Formula & System & Method & Wiberg bond order of the Rh–NH3 bond \\
\hline
[Rh(NH$_{3}$)$_{6}$]3+ cation in aqueous media & octahedral, singlet & ωB97M-V/SMD//B3LYP-D4 with no outer waters & 0.41 \\